bare RuAl(110), surface Ru atom (bonded to 6 Al and 4 Ru, and to S of the adsorbate; 0.2 Å above the adsorbate-free surface's top heavy atom) beside reacted SF6 (split into F3S (on Ru), 2 × F (on Al and Ru) and F (on Al)), coverage 1.00 per nm²; r2SCAN ΔSCF on r2SCAN+rVV10 geometries (remark: its lab check passed, but had no case like this; other products may be lower); core-level Ru 3d5/2 binding-energy shift (relative to the substrate's own line): 0.85 eV; initial-state part of the Ru 3d5/2 shift (relative to the substrate's own line): 0.62 eV; final-state (screening) part of the Ru 3d5/2 shift (relative to the substrate's own line): 0.23 eV